Calculated properties

r2SCAN+rVV10 shifted to the HSE06 gap gives C15H10CdO6 in P2/c a refractive index in the long-wavelength limit of 1.86, an optical dielectric constant of 3.46, an index of refraction at 589 nm of 1.93, a birefringence Δn at long wavelengths of 0.440, a birefringence at 589 nm of 0.523 and a νd of 15.
r2SCAN+U shifted to the HSE06 gap predicts that LiNbO3-type NiTiO3 has a refractive index in the long-wavelength limit of 2.26, an optical dielectric constant of 5.12, an index of refraction at 589 nm of 2.35, a birefringence Δn at long wavelengths of 0.118, a birefringence at 589 nm of 0.133 and a νd of 21.
r2SCAN shifted to the HSE06 gap predicts that GdMoO4F in P2_1/c, monoclinic has a refractive index in the long-wavelength limit of 1.96, an optical dielectric constant of 3.85, an index of refraction at 589 nm of 2.01, a birefringence Δn at long wavelengths of 0.061, a birefringence at 589 nm of 0.067 and a νd of 31.
r2SCAN+U shifted to the HSE06 gap predicts that Li4FeSiO6 in C2, monoclinic has a refractive index in the long-wavelength limit of 2.05, an optical dielectric constant of 4.20, an index of refraction at 589 nm of 2.14, a birefringence Δn at long wavelengths of 0.168, a birefringence at 589 nm of 0.203 and a νd of 16.
r2SCAN shifted to the HSE06 gap + spin-orbit coupling gives CdPuO4(OH)2 in P1, triclinic a refractive index in the long-wavelength limit of 2.09, an optical dielectric constant of 4.35, an index of refraction at 589 nm of 2.26, a birefringence Δn at long wavelengths of 0.384, a birefringence at 589 nm of 0.514 and an energy at which direct absorption first reaches 1 per micrometre of 2.39 eV.
r2SCAN+rVV10 shifted to the HSE06 gap predicts that Ag2PbZrCl8 in P-1 has a refractive index in the long-wavelength limit of 2.01, an optical dielectric constant of 4.02, an index of refraction at 589 nm of 2.08, a birefringence Δn at long wavelengths of 0.131, a birefringence at 589 nm of 0.164 and a νd of 17.
r2SCAN shifted to the HSE06 gap + spin-orbit coupling predicts that BaBiSe3 in P2_12_12_1, orthorhombic has a refractive index in the long-wavelength limit of 3.36, an optical dielectric constant of 11.3, an index of refraction at 589 nm of 3.37, a birefringence Δn at long wavelengths of 0.579, a birefringence at 589 nm of 0.182 and an energy at which direct absorption first reaches 1 per micrometre of 1.21 eV.
r2SCAN+rVV10 shifted to the HSE06 gap predicts that Tl2CdBr4 in Pbam has a refractive index in the long-wavelength limit of 2.12, an optical dielectric constant of 4.52, an index of refraction at 589 nm of 2.21, a birefringence Δn at long wavelengths of 0.073, a birefringence at 589 nm of 0.088 and a νd of 17.
r2SCAN+rVV10 shifted to the HSE06 gap predicts that Zn3In2Se6 in R3, rhombohedral has a refractive index in the long-wavelength limit of 2.56, an optical dielectric constant of 6.57, an index of refraction at 589 nm of 2.85, a birefringence Δn at long wavelengths of 0.012, a birefringence at 589 nm of 0.059 and an energy at which direct absorption first reaches 1 per micrometre of 1.97 eV.
r2SCAN shifted to the HSE06 gap gives Li4FeN2 in P-1, triclinic a refractive index in the long-wavelength limit of 2.41, an optical dielectric constant of 5.82, an index of refraction at 589 nm of 3.00, a birefringence Δn at long wavelengths of 0.587, a birefringence at 589 nm of 1.274 and an energy at which direct absorption first reaches 1 per micrometre of 1.88 eV.
r2SCAN+rVV10 shifted to the HSE06 gap predicts that C14H19BO4 in P2_1, monoclinic has a refractive index in the long-wavelength limit of 1.65, an optical dielectric constant of 2.73, an index of refraction at 589 nm of 1.68, a birefringence Δn at long wavelengths of 0.142, a birefringence at 589 nm of 0.157 and a νd of 31.
r2SCAN shifted to the HSE06 gap gives NaAlAs2O7 in P21/c a refractive index in the long-wavelength limit of 1.71, an optical dielectric constant of 2.92, an index of refraction at 589 nm of 1.73, a birefringence Δn at long wavelengths of 0.018, a birefringence at 589 nm of 0.018 and a νd of 55.